Simulation summary

amorphous SiO2 with 2.1 OSiMe3 and 2.1 OH per nm², surface O atom (bonded to 2 Si; 4.9 Å below the surface's top heavy atom; one of 17 alike) by HSE06 ΔSCF on r²SCAN+rVV10 geometries (remark: its lab check passed, but had no case like this; one small patch, and a learned potential made the glass; the surface is metastable, as it has a lower form) => core-level O 1s binding energy (from the vacuum level, calibrated to one measured line) 537.46 eV, core-level O 1s binding-energy shift (relative to the substrate's own line) -0.09 eV
amorphous Al2O3 surface at a coverage of 7.2 OH per nm², surface O atom (bonded to 3 Al; accepting an H bond from O; 2.9 Å below the adsorbate-free surface's top heavy atom) beside intact adsorbed pyrrole, θ = 0.90 nm⁻² by HSE06 ΔSCF on r²SCAN+rVV10 geometries (remark: one small patch, and a learned potential made the glass; the surface is metastable, as it has a lower form; a bond of the surface opens) => core-level O 1s binding energy (from the vacuum level of the adsorbate-free surface, calibrated to one measured line) 535.90 eV, core-level O 1s binding-energy shift (relative to the substrate's own line) -0.09 eV